According to DFT-LDA, monoclinic (P21/c) ZrO2 with Zn on 6.25% of the cation sites and Mo on 6.25% of the cation sites (stress-free, one quasi-random Zr28Zn2Mo2O64 cell) (remark: not checked against measurements) has a mean high-frequency relative permittivity of 5.60. According to HSE, monoclinic (P21/c) ZrO2 with Ba on 3.12% of the cation sites and W on 3.12% of the cation sites (stress-free, one quasi-random Zr30BaWO64 cell) (remark: not checked against measurements) has a mean high-frequency relative permittivity of 4.55. At the GGA-PBEsol level, (Ge, Sn) co-doped monoclinic ZrO$_2$ (P21/c) with 6.25% Ge and 6.25% Sn on the cation sites (σ = 0, single SQS configuration, Zr$_{28}$Ge$_2$Sn$_2$O$_{64}$) (remark: not checked against measurements) shows a mean high-frequency relative permittivity of 5.24. At the DFT-LDA level, HfO$_2$, tetragonal, S.G. P42/nmc, cation sites 3.12% Ba and 6.25% Ta (σ = 0, single SQS configuration, Hf$_{29}$Ta$_2$BaO$_{64}$) (remark: not checked against measurements; the tetragonal cell is distorted, and is tetragonal only on average) shows a mean high-frequency relative permittivity of 5.26. According to HSE, ZrO$_2$:Tm (6.25 cat%) in the monoclinic P21/c phase with compensating V_O on 1.56% of sites (σ = 0, single SQS configuration, Zr$_{30}$Tm$_2$O$_{63}$) (remark: not checked against measurements) has a mean high-frequency relative permittivity of 4.44. According to GGA-PBEsol, tetragonal ZrO$_2$ (P42/nmc) with anion-sublattice substitution of 1.56% N and 1.56% H (no applied stress or strain, modeled with a Zr$_{32}$O$_{62}$NH cell) (remark: not checked against measurements) has a mean high-frequency relative permittivity of 5.68. According to DFT-LDA, tetragonal P42/nmc ZrO$_2$ with V substituting 6.25% of the cation sites and N substituting 3.12% of the anion sites (σ = 0, single SQS configuration, Zr$_{30}$V$_2$O$_{62}$N$_2$) (remark: not checked against measurements) has a mean high-frequency relative permittivity of 5.82.